Computed values

## MgO6V2Zr in #146
HSEsol results
calculated energy of the lowest unoccupied state relative to the highest occupied state: 2.049 eV
largest atomic spin magnetic moment: 1.657 μB

## N2NbY in #62, (1 0 0) surface, film 8.4 angstroms in thickness
HSE results
remark: doubtful: this k-mesh is coarse for a metal
E_vac − E_CBM: 3.63 eV